ωB97M-V//ωB97X-D3(BJ) gives gaseous RuCpH(CO)2 (name: dicarbonyl(cyclopentadienyl)hydridoruthenium) an E(cation, optimized) − E(cation, neutral geometry) of -0.65 eV.
ωB97M-V//ωB97X-D3(BJ) predicts that gaseous Ca(OH)2 (name: dihydroxocalcium) has an E(cation, optimized) − E(cation, neutral geometry) of -0.88 eV.
ωB97M-V//ωB97X-D3(BJ) gives gaseous YEtCl2 (name: dichloro(ethyl)yttrium) an E(cation, optimized) − E(cation, neutral geometry) of -0.92 eV and an E(anion, rearranged minimum) − E(anion, neutral geometry) of -0.33 eV.
ωB97M-V//ωB97X-D3(BJ) predicts that gaseous Y(OMe)3 (name: trimethoxoyttrium) has an E(cation, optimized) − E(cation, neutral geometry) of -0.66 eV and an energy of the optimised anion relative to the vertically formed anion of -0.16 eV.